Pb4Cd2O4BrCl3 (P1, triclinic), (010) biaxial strain, ε = +0.75% / HSE06 / electron effective mass: 0.46 m₀
C6H12Bi2O8 (P-1, triclinic) / rVV10 / electron effective mass: 1.33 m₀
MgHgTe2 (Pmn21) / PBEsol+D3 / electron effective mass: 0.08 m₀
Sr5N2Se2 (C2/m) / PBEsol / electron effective mass: 0.23 m₀
C18H16Cl2N4Pd (P-1), at 2 GPa / r2SCAN+D3(BJ) (remark: doubtful) / electron effective mass: 8.43 m₀
C28H22O2S4 (P2_1/c, monoclinic) / r2SCAN+rVV10 / electron effective mass: 2.74 m₀
K3SeF (Pm-3m) / PBEsol+D3(BJ) / electron effective mass: 0.29 m₀
C10H6N4O4 (Fmmm, orthorhombic) / r2SCAN (remark: doubtful) / electron effective mass: 1.49 m₀